First-principles data

1. AlPO4 (space group Cmcm): GGA-PBEsol theoretical lowest direct band-gap energy E_dir 5.183 eV